Formula  Method  Remark  Work of separation to the crystal's plain, relaxed faces [J/m²]  Work of cleaving the perfect crystal on the boundary's planes [J/m²]
Σ67 (337)[1-10] symmetric tilt grain boundary in rock-salt MgO  r2SCAN  not checked against measurements  4.34  6.93